{"formula": "Ni3Cd2In", "sg": "P6/mmm, hexagonal", "xc": "phonons alone in r2SCAN, at 300 K", "r2SCAN electron mean free path at room temperature, including any spin-orbit correction [nm]": 12.7, "ρph(300 K) from r2SCAN with any SOC correction [μΩ·cm]": 12.22}
{"formula": "CaIn2P2", "sg": "P63/mmc, hexagonal", "xc": "AMSET without the carriers' screening of phonons (r2SCAN's bands fitted to HSE06's, with spin-orbit coupling)", "ratio of POP to total scattering rate for electrons in the pristine crystal at T = 600 K [%]": 95, "n-type power factor anisotropy at 600 K (AMSET, best-axis peak over worst-axis value at the same doping)": 3.2, "maximum n-type power factor along the best axis at 600 K (AMSET) [μW/(cm K²)]": 56.5, "electrical conductivity at an electron concentration of 10¹⁹ cm⁻³ and 600 K (AMSET) [S/cm]": 90, "electron mobility at n = 10¹⁹ cm⁻³ and 600 K (AMSET) [cm²/Vs]": 56}
{"formula": "ilmenite-type NaBiO3", "xc": "AMSET without the carriers' screening of phonons (r2SCAN's bands fitted to HSE06's, with spin-orbit coupling)", "ratio of POP to total scattering rate for electrons in the pristine crystal at T = 900 K [%]": 98, "n-type power factor anisotropy at 900 K (AMSET, best-axis peak over worst-axis value at the same doping)": 1.6, "maximum n-type power factor along the best axis at 900 K (AMSET) [μW/(cm K²)]": 2.9, "electrical conductivity at an electron concentration of 10¹⁹ cm⁻³ and 900 K (AMSET) [S/cm]": 14, "electron mobility at n = 10¹⁹ cm⁻³ and 900 K (AMSET) [cm²/Vs]": 9}
{"formula": "AgGe2As3", "sg": "Cc, monoclinic", "xc": "DFT-r2SCAN", "blueshift of the highest-frequency Raman-active mode under 1% linear compression [cm^-1]": 11.7}
{"formula": "CrB-type SrSi", "xc": "optB86b-vdW", "ρ [g/cm^3]": 3.54, "formation energy with respect to competing phases [meV per atom]": -48, "DOS(EF) [per eV per atom]": 0.36, "measured": "density 3.49 g/cm³ (X-ray)"}
{"formula": "LiNb2O5", "sg": "P1, triclinic", "xc": "DFT-HSE06", "computed smallest valence-to-conduction band separation at the same k-point [eV]": 1.66}
{"formula": "takedaite (Ca3(BO3)2)", "xc": "DFT-r2SCAN", "a-axis lattice thermal conductivity at room temperature (r2SCAN, phonon BTE) [W/m-K]": 2.12, "b-axis κl at room temperature obtained by solving the BTE with the r²SCAN functional [W/m-K]": 2.12, "lattice contribution to the c-axis thermal conductivity at room temperature from Boltzmann transport theory at the r2SCAN level [W/m-K]": 1.98, "phonon mean free path at 50% cumulative lattice thermal conductivity at room temperature (BTE, r2SCAN) [nm]": 1.7, "mean κ_lat at room temperature with no phonon–isotope scattering (r2SCAN phonon BTE) [W/m-K]": 2.22, "four-phonon scattering fraction for heat-carrying modes at room temperature from the Boltzmann transport equation with r2SCAN [%]": 21.4}
{"formula": "Ca3MoN4", "sg": "Pmn21", "xc": "DFT-r2SCAN", "magnetization M [Bohr magnetons per atom]": 0.00}
{"formula": "GeO2", "sg": "Fdd2", "xc": "DFT-r2SCAN", "formation enthalpy [eV atom⁻¹]": -1.69, "measured": "GeO2 (phase not stated): formation enthalpy -580 kJ/mol, or -2 eV/atom (298 K)"}
{"formula": "GdCrO3", "sg": "Pnma", "xc": "r2SCAN+U", "remark": "the magnetic order is undecided", "largest atomic magnetic moment [μB]": 6.85, "saturation magnetic polarisation Js [T]": 0.00, "FM stabilisation energy against the most favourable competing order [meV per magnetic atom]": -25}
{"formula": "full-Heusler Co2FeGa", "case": "j: 0.7, double counting: fixed, bands: r2scan, kelvin: 600", "xc": "r2SCAN+DMFT at 600 K with J = 0.7 eV and a fixed double counting", "relative resistivity variation (assumed scattering rate 1/τ → 0.1/τ) [%]": 8, "DMFT power factor in the paramagnetic state at 600 K [μW/(cm K²)]": 2.9, "electronic contribution to the thermal conductivity of the paramagnetic phase at 600 K (DMFT) [W/m-K]": 9.4}
{"formula": "Al2SnO4F2", "sg": "Pnma, orthorhombic", "xc": "DFT-HSE06", "magnetization M [Bohr magnetons per atom]": 0.00}
{"formula": "Y3Pd4", "sg": "R-3, rhombohedral", "xc": "DFT-r2SCAN", "Drude plasma frequency calculated with r2SCAN [eV]": 2.93, "r2SCAN resistivity of a square wire of width 8 nm at room temperature [μΩ·cm]": 60.8, "phonon-limited resistivity at 77 K from the Ziman formula (r2SCAN) [μΩ·cm]": 7.06, "τ_Drude (300 K, r2SCAN) [fs]": 16.9, "phonon-limited (1/ρ)(dρ/dT) at room temperature from r2SCAN [% per K]": 0.345, "resistivity anisotropy ρ_max/ρ_min (r2SCAN)": 1.17}
{"formula": "AgZnInTe3", "sg": "I-42d, tetragonal", "xc": "DFT-r2SCAN", "magnetization M [Bohr magnetons per atom]": 0.00}
{"formula": "La3SiN", "sg": "Pnma, orthorhombic", "xc": "DFT-r2SCAN", "computed Eg [eV]": 0.00}
{"formula": "MnWO4", "sg": "P2/c, monoclinic", "xc": "r2SCAN+U+rVV10, with HSE06's ε∞", "highest optical phonon frequency for q → 0 including the nonanalytic term [cm^-1]": 889, "summed width of the hyperbolic frequency windows [cm^-1]": 618}
{"formula": "CuAu3", "sg": "Pm-3m", "xc": "G0W0 from r2SCAN", "inelastic lifetime τ of 2 eV electrons in the G0W0 approximation [fs]": 15.6, "G₀W₀ IMFP for 2 eV electrons [nm]": 24.0, "G₀W₀ IMFP for 5 eV electrons [nm]": 4.6, "quasihole lifetime at 2 eV from one-shot GW [fs]": 18.6, "hot-hole inelastic mean free path λh at 2 eV from one-shot GW [nm]": 3.2}
{"formula": "Pr2RuIrSi2", "sg": "P-4m2, tetragonal", "xc": "DFT-r2SCAN", "shear modulus [GPa]": 55, "Young's modulus (Y) [GPa]": 136}
{"formula": "CdI2-type RhTe2", "xc": "vdW-DF-cx", "magnetization M [Bohr magnetons per atom]": 0.00}
{"formula": "Rb2Zn5As4", "sg": "Cmcm, orthorhombic", "xc": "DFT-r2SCAN", "bulk modulus K [GPa]": 51}
{"formula": "chalcopyrite LiGaTe2", "sg": "I-42d, tetragonal", "xc": "r2SCAN+rVV10", "shear modulus [GPa]": 14, "Young's modulus (Y) [GPa]": 37}
{"formula": "Al3BN4", "sg": "Cm, monoclinic", "xc": "DFT-r2SCAN", "ρ [g/cm^3]": 3.30, "formation energy with respect to competing phases [meV per atom]": 259, "E_coh [eV atom⁻¹]": 5.82}
{"formula": "orthorhombic InVO4", "xc": "G0W0 from r2SCAN (with r2SCAN's spin-orbit coupling added)", "computed G0W0+SOC direct band gap [eV]": 5.54, "computed minimum direct gap minus fundamental gap from G0W0 with spin-orbit coupling [eV]": 0.02}
{"formula": "Mg2HgZnS4", "sg": "I-42m, tetragonal", "xc": "DFT-r2SCAN", "ρ [g/cm^3]": 4.07, "formation energy with respect to competing phases [meV per atom]": 29, "E_coh [eV atom⁻¹]": 3.26}